Simulation summary

Calculations on MgHg3ZnTe5 (magnesium mercury zinc telluride) (R3m, No. 160) (at 4.5 GPa) with r²SCAN yield a relative change in volume ΔV/V_0 of -8.530 %.

With GGA-PBEsol, we obtain for MgPb2S2Se (I4/mmm, No. 139) (at 4 GPa) a relative change in volume ΔV/V_0 of -5.926 %.

Calculations on ScGaAlN3 (scandium gallium aluminum nitride) (I4mm, No. 107) (at 16 GPa) with r²SCAN yield a relative change in volume ΔV/V_0 of -5.953 %.

Calculations on Ba4Hf3O10 (barium hafnium oxide) (I4/mmm, No. 139) (at 4 GPa) with r²SCAN yield a relative change in volume ΔV/V_0 of -2.578 %.

Calculations on rhombohedral Bi2Te3 (R-3m) (at 3 GPa) with r2SCAN+D3(BJ) yield a relative change in volume ΔV/V_0 of -7.388 %.

With r²SCAN, we obtain for CsRb3K2As2 (cesium rubidium potassium arsenide) (P3m1, No. 156) (at 2 GPa) a relative change in volume ΔV/V_0 of -11.15 %.

Calculations on ordered Cd0.25Hg0.75Te (I-42m, No. 121) (at 2 GPa) with r²SCAN yield a relative change in volume ΔV/V_0 of -4.358 %.

With r²SCAN, we obtain for Zr2N2Te (P63/mmc) (at 10 GPa) a relative change in volume ΔV/V_0 of -5.972 %.

Calculations on AgAs2In3S2 (P-4m2, No. 115) (at 3 GPa) with HSE yield a relative change in volume ΔV/V_0 of -4.649 %.

With r²SCAN, we obtain for Cl6PbRbSb (P312, No. 149) (at 0.5 GPa) a relative change in volume ΔV/V_0 of -4.321 %.

Calculations on SiF4 (I-43m) (at 4 GPa) with HSE06+D3 (remark: doubtful: two programs disagree under rVV10) yield a relative change in volume ΔV/V_0 of -20.53 %.

Calculations on the Co-Zn compound Co4Zn (I4/m, No. 87) (at 16 GPa) with r²SCAN yield a relative change in volume ΔV/V_0 of -6.986 %.